Computed values

| formula | method | remark | lg(k′/s⁻¹) at 200 °C and 100 Pa coreactant partial pressure, pseudo-first-order | lg(k′/s⁻¹) at 300 °C and 100 Pa coreactant partial pressure, pseudo-first-order | lg(k′/s⁻¹) at 400 °C and 100 Pa coreactant partial pressure, pseudo-first-order |
|---|---|---|---|---|---|
| gas-phase reaction BEt3 + NH3 → BEt2(NH2) + C2H6 | transition-state theory on ωB97M(2)//PBE0-D3(BJ) | not checked against measurements; the barrier from the reactants' complex may be much higher | -8.4 | -6.5 | -5.1 |
| gas-phase reaction TeI2 + H2O → TeI(OH) + HI | transition-state theory on CCSD(T)//PBE0-D3(BJ) | not checked against measurements; the barrier from the reactants' complex may be much higher | -14.4 | -11.4 | -9.4 |